Simulation summary

DFT-r2SCAN gives Zr5Ge3B (P63/mcm) a D(EF) of 0.54 per eV per atom.

DFT-r2SCAN gives Ga₉NiSm₂Ge₂ (No. 129) a D(EF) of 0.22 per eV per atom.

DFT-r2SCAN gives ordered LaCu₂Ge₁.₅Si₀.₅ (No. 115) a D(EF) of 0.35 per eV per atom.

DFT-r2SCAN gives IrRh₅Hf₂ (No. 55) a D(EF) of 0.78 per eV per atom.

DFT-r2SCAN gives Y₄CTe₂Se (No. 10) a D(EF) of 0.34 per eV per atom.

DFT-r2SCAN predicts that ZrCo (Pnma) has a D(EF) of 0.47 per eV per atom.

DFT-r2SCAN gives Ni₃Fe₂La (No. 191) a D(EF) of 0.42 per eV per atom.

DFT-r2SCAN gives Al₄Ag₁₁Mg₉ (No. 65) a D(EF) of 0.26 per eV per atom.

DFT-r2SCAN predicts that ZnCuCa (No. 62) has a D(EF) of 0.54 per eV per atom.

r2SCAN+rVV10 gives Zn₂CuRhBa₄ (No. 187) a D(EF) of 0.61 per eV per atom.

DFT-r2SCAN gives Ba4Au3S (Pm) a D(EF) of 0.35 per eV per atom.

DFT-r2SCAN predicts that In₄AuRh₂ (No. 166) has a D(EF) of 0.41 per eV per atom.

DFT-r2SCAN predicts that GaPt₃Pd (No. 63) has a D(EF) of 0.71 per eV per atom.

DFT-r2SCAN gives Ga₂Au₈Ge (No. 12) a D(EF) of 0.28 per eV per atom.

DFT-r2SCAN gives CuTbGe (No. 186) a D(EF) of 0.22 per eV per atom.

DFT-r2SCAN predicts that GaAu₂Sr₂ (No. 12) has a D(EF) of 0.67 per eV per atom.

r2SCAN+rVV10 predicts that PdPt4Te8 (R-3m) has a D(EF) of 0.39 per eV per atom.

r2SCAN+U gives Ba3Ti2NbO9 (P-3m1) a D(EF) of 0.17 per eV per atom.

DFT-r2SCAN predicts that Zn₃CuLa (No. 194) has a D(EF) of 0.47 per eV per atom.

DFT-r2SCAN predicts that ScOsB2 (Pnma) has a D(EF) of 0.32 per eV per atom.

DFT-r2SCAN gives AuNb₄Ta (No. 10) a D(EF) of 0.98 per eV per atom.

DFT-r2SCAN predicts that Ir₅Zr₄Mg (No. 123) has a D(EF) of 0.54 per eV per atom.

DFT-r2SCAN predicts that Pd3Au2Ga8 (Cmmm) has a D(EF) of 0.29 per eV per atom.

DFT-r2SCAN gives AuTa₄C₂P (No. 187) a D(EF) of 0.36 per eV per atom.

DFT-r2SCAN predicts that CoMg₂LaSr (No. 123) has a D(EF) of 0.52 per eV per atom.

DFT-r2SCAN gives Cr₂₂MoC₆ (No. 225) a D(EF) of 0.60 per eV per atom.

DFT-r2SCAN gives Ru₅FeNb₄ (No. 12) a D(EF) of 0.48 per eV per atom.

DFT-r2SCAN gives Zn₃PdBa₄ (No. 25) a D(EF) of 0.84 per eV per atom.

DFT-r2SCAN predicts that SnRuSc (No. 63) has a D(EF) of 0.52 per eV per atom.

DFT-r2SCAN predicts that Au₇Pd (No. 225) has a D(EF) of 0.28 per eV per atom.

DFT-r2SCAN predicts that ZnRu (No. 129) has a D(EF) of 0.37 per eV per atom.

r2SCAN+rVV10 predicts that PtCa₆Te₂ (No. 189) has a D(EF) of 0.41 per eV per atom.